| crystal | symmetry | system | theory | remark | formation energy per atom [eV per atom] |
|---|---|---|---|---|---|
| Cd3SSeTe | Imm2, No. 44 | - | r2SCAN | - | -0.7 |
| AlBN2 | P-6m2, No. 187 | - | PET-OMat-S (machine-learned potential) | doubtful: it includes the strain energy of another functional's geometry | -0.5 |
| Hf2O6PbSn | Amm2, No. 38 | - | r2SCAN | - | -2.7 |
| AuCl6Li5 | R3, No. 146 | - | LDA | - | -1.8 |
| SbSn3 | Pmmm, No. 47 | - | PBEsol | - | 0.0 |
| Ga2TeSe | - | sheet | LDA | - | -0.4 |
| Hg3Se2Te4Zn3 | P3m1, No. 156 | - | LDA | doubtful: it includes the strain energy of another functional's geometry | -0.3 |
| Heusler NiRh2Sn | - | - | rSCAN | - | -0.3 |
| Pb2Se6TiV | Pmm2, No. 25 | - | PBE | doubtful: it includes the strain energy of another functional's geometry | -0.5 |
| ZrCoGe2Si2 | R3m | - | PW91 | - | -0.3 |
| HfSeTe | P-6m2, No. 187 | - | rev-vdW-DF2 | - | -0.9 |
| ordered Hg0.5Zn0.5Te | P3m1, No. 156 | - | PBE | - | -0.3 |